{"formula": "Ru substituting for Ni at the coincidence interface of NiAl(110) with N-terminated wurtzite AlN(000-1)", "case": "one solute atom per 0.93 nm², matched at 8:11 surface cells, rotated by 12.4°, AlN strained by 3.7% and -2.7%", "xc": "RPBE", "remark": "not checked against measurements; an idealized interface, with no sites tried inside the AlN", "solute segregation energy to the energetically preferred site from a substitutional site in bulk NiAl (negative if bound) [eV]": -0.24}
{"formula": "Ti substituting for Ni at the Σ7 (321)[-111] symmetric tilt grain boundary in CsCl-type NiAl", "case": "one solute atom per 0.92 nm²", "xc": "PBEsol", "remark": "not checked against measurements", "solute segregation energy to the energetically preferred site from a substitutional site in bulk NiAl (negative if bound) [eV]": -1.13}